Calculated properties

[DFT-PBEsol] H-phase AlCTi2, ε_[1-100] = -3%, uniaxial: volume = 13.4 Å³ per atom
[DFT-PBEsol] Zn2Si2Bi3Sb (space group C2): volume = 29.4 Å³ per atom
[PET-MAD-S 1.6 (machine-learned potential)] In2SSnTe2 (space group P3m1, no. 156): formation energy = -0.39 eV per atom
[HSE03] F2PtSSe5 (space group P1, no. 1): theoretical band gap = 1.53 eV
[DFT-PBEsol] AuPt3Sn8 (space group R-3, no. 148), at 4.5 gigapascals: volume = 22.4 Å³ per atom
[TASK] BaMg2As2O8 (space group R-3): theoretical band gap = 5.81 eV
[DFT-HSE06] Al4Cu2NiRh (space group Immm, no. 71) (remark: doubtful: it includes the strain energy of another functional's geometry): energy relative to the Amm2 order = 5.138 meV/atom
[DFT-PBEsol] β-MoB (space group Cmcm), +1% biaxial strain in the (100) plane: theoretical band gap = 0.00 eV; vs experiment: unstrained MoB (β, Cmcm): band gap = 0 eV (metallic, no gap)
[PET-OMat-S (machine-learned potential)] Ag3CuSr4Zn2 (space group Cm, no. 8), under biaxial strain of -1% in the (001) plane: volume = 27.2 Å³ per atom
[r2SCAN-L] URh5Al2 (space group I4/mmm) (remark: doubtful: it includes the strain energy of another functional's geometry): formation energy = -0.82 eV per atom
[DFT-PBEsol] HfO6TiZr (space group I4mm, no. 107): formation energy = -3.32 eV per atom
[DFT-r2SCAN] CaSe6Zn5 (space group C2/m, no. 12): volume = 20.5 Å³ per atom